{"formula": "C2Sc3", "sg": "P-3m1", "case": "point defect V(C)×, 35-atom cell, C-rich", "xc": "r2SCAN", "formation enthalpy [eV]": 0.93}
{"formula": "AlGaSSe", "sg": "P3m1", "case": "point defect V(S)×, 36-atom cell, from the pure elements", "xc": "rVV10", "formation enthalpy [eV]": 4.03}
{"formula": "As3Ga2In4P3", "sg": "P-4m2", "case": "point defect V(In)× (site 2 of 2), 24-atom cell, from the pure elements", "xc": "vdW-DF-C09", "remark": "doubtful: it includes the strain energy of another functional's geometry", "formation enthalpy [eV]": 3.00}
{"formula": "PdAu12Ag3", "sg": "P4/mmm", "case": "neutral Pd interstitial, 32-atom cell, from the pure elements", "xc": "PET-MAD-S 1.6 (machine-learned potential)", "formation enthalpy [eV]": 3.23}
{"formula": "SrYGa", "sg": "P4/nmm", "case": "neutral Y vacancy, 24-atom cell, from the pure elements", "xc": "PBEsol", "formation enthalpy [eV]": 2.02}
{"formula": "S5Sc5Si", "sg": "C2/m", "case": "point defect S(Si)×, 44-atom cell, from the pure elements", "xc": "LDA", "remark": "doubtful: it includes the strain energy of another functional's geometry", "formation enthalpy [eV]": -3.12}
{"formula": "Pb6Se7Sn", "sg": "C2/m", "case": "point defect Pb(Se)× (site 2 of 4), 42-atom cell, from the pure elements", "xc": "vdW-DF2", "remark": "doubtful: it includes the strain energy of another functional's geometry", "formation enthalpy [eV]": 3.27}
{"formula": "InPt9Sn2", "sg": "P4/mmm", "case": "point defect V(Sn)×, 24-atom cell, from the pure elements", "xc": "r2SCAN", "formation enthalpy [eV]": 2.80}
{"formula": "Ba2GaPd4Sb3", "sg": "P-4m2", "case": "point defect V(Ba)×, 30-atom cell, from the pure elements", "xc": "r2SCAN", "formation enthalpy [eV]": 3.90}
{"formula": "Ti6PtTe2", "sg": "P-62m", "case": "neutral Pt-on-Te antisite, 27-atom cell, from the pure elements", "xc": "PBEsol", "formation enthalpy [eV]": 0.04}
{"formula": "MgN5Zr4", "sg": "I4/m", "case": "point defect V(N)× (next to 2 Mg and 4 Zr), 30-atom cell, from the pure elements", "xc": "MS0", "remark": "doubtful: it includes the strain energy of another functional's geometry", "formation enthalpy [eV]": 3.73}
{"formula": "CaMgP", "sg": "I4/mmm", "case": "point defect V(Ca)×, 30-atom cell, from the pure elements", "xc": "rVV10", "remark": "doubtful: it includes the strain energy of another functional's geometry", "formation enthalpy [eV]": 2.49}